Al3Si3TaV2 (C2, monoclinic) was studied in DFT-PBE, where its formation enthalpy equals -0.32 eV per atom.
BaO5Sm2Zn (Pnma, orthorhombic) was studied in hybrid DFT (HSE06), where its formation enthalpy equals -2.91 eV per atom.
InMo2O8Tl (P-3m1, trigonal) was studied in DFT (r2SCAN), where its formation enthalpy equals -1.95 eV per atom.
Within DFT-PBE, Ta6IrSi2 (I4/mcm) is found to have a formation enthalpy of -0.53 eV per atom.